First-principles data

PBEsol on HSE06 geometries gives Mg on a lattice site adjacent to Si on a lattice site in diamond (carbon) (charge +1, spin 1/2, about Cs symmetry, nucleus: C with 4 C at 1.52 to 1.55 Å, 2.34 Å from the atom with the most spin, mean of 2 alike) (remark: probably depends on the cell's size) an isotropic ¹³C hyperfine coupling a of 8.10 MHz, an axial ¹³C hyperfine coupling b (A∥ = a + 2b) of 3.79 MHz and a net spin on the atom (in its Voronoi cell) of 0.026 electrons.